{"compound": "bare Ir(111) surface", "system": "surface Ir atom (bonded to H and 9 Ir, and to C of the adsorbate; 0.2 Å above the adsorbate-free surface's top heavy atom) beside reacted CH2 (split into CH (on Ir) and H (on Ir)), coverage 0.98 per nm²", "method": "r²SCAN+rVV10", "remark": "other products may be lower", "Ir–H bond length [angstrom]": 1.58, "minimum Ir–Ir bond length [angstrom]": 2.70, "max. Ir-Ir bond distance [angstrom]": 2.87, "surface–adsorbate Ir–C bond length [angstrom]": 2.03}